Calculated properties

When La2InCu (space group Fm-3m) is calculated with DFT (PBEsol), the DOS near EF (about ±0.2 eV) is 1.125 states/eV per atom, the avg. Fermi velocity vF is 2.791 10⁵ m/s, the shear modulus (VRH average) is 11.77 GPa, the polycrystalline Young's modulus (Hill) is 32.89 GPa, the C11 is 61.94 GPa and the C12 is 49.29 GPa. When TiCuPtAl (space group F-43m) is calculated with SCAN, the DOS near EF (about ±0.2 eV) is 0.356 states/eV per atom and the avg. Fermi velocity vF is 2.670 10⁵ m/s. We ran HSE06 hybrid DFT on EuGe2-type BaSi2 (at p = 6 GPa) and found that its DOS near EF (about ±0.2 eV) is 0.233 states/eV per atom and its avg. Fermi velocity vF is 6.151 10⁵ m/s. We ran DFT (PBEsol) on orthorhombic Sn4Fe2RuIrSr2 (space group C222, no. 21) (using the Sr2IrRuFe2Ge4 cell parameters) and found that its DOS near EF (about ±0.2 eV) is 0.874 states/eV per atom, its spin polarization P close to the Fermi level is -55.39 % and its largest single-site spin moment (m_max) is 1.371 μB. When tetragonal MgBa (space group P4/mmm, no. 123) is calculated with AM05, the DOS near EF (about ±0.2 eV) is 0.859 states/eV per atom and the avg. Fermi velocity vF is 4.954 10⁵ m/s. When monoclinic AuPd (space group C2/m, no. 12) is calculated with rVV10, the DOS near EF (about ±0.2 eV) is 0.883 states/eV per atom and the avg. Fermi velocity vF is 3.283 10⁵ m/s. We ran DFT (PBEsol) on tetragonal NbZrSb (space group I4/mmm, no. 139) (under biaxial strain of -2% in the (100) plane) and found that its DOS near EF (about ±0.2 eV) is 0.540 states/eV per atom, its strain energy is 7.408 meV atom⁻¹ and its mean in-plane normal stress in the tension-positive convention is -2.868 GPa. When LaZnSi (space group P63/mmc) is calculated with optB86b-vdW, the DOS near EF (about ±0.2 eV) is 0.750 states/eV per atom. When orthorhombic V2TiSb (space group Ama2, no. 40) (using the TiNb2Sb cell parameters) is calculated with revTPSS, the DOS near EF (about ±0.2 eV) is 1.514 states/eV per atom. We ran rSCAN on monoclinic NiPdTe4 (space group P2/m, no. 10) and found that its DOS near EF (about ±0.2 eV) is 0.462 states/eV per atom. When monoclinic Si3C (space group C2/m, no. 12) is calculated with DFT (PBEsol), the DOS near EF (about ±0.2 eV) is 0.263 states/eV per atom. When orthorhombic Ru2W2CN (space group Imm2, no. 44) (using the Ti2Ru2CN cell parameters) is calculated with HSE12s+SOC, the DOS near EF (about ±0.2 eV) is 0.477 states/eV per atom.